Q: What does r²SCAN give for a fluorine-on-oxygen substitution next to a phosphorus-on-silicon substitution in alpha-quartz silicon dioxide (net charge 0 e)?
A: The Bader charge of O (one atom 1.5 Å from the defect's centre) is -1.57 e, the Bader charge of O (mean over 2 atoms 1.7 Å from the defect's centre) is -1.56 e, the Bader charge of Si (one atom 2.9 Å from the defect's centre) is 3.24 e, the Bader charge of Si (one atom 3.1 Å from the defect's centre) is 3.23 e, the Bader charge of Si (one atom 3.2 Å from the defect's centre) is 3.23 e and the Bader charge of O (one atom 3.3 Å from the defect's centre) is -1.61 e.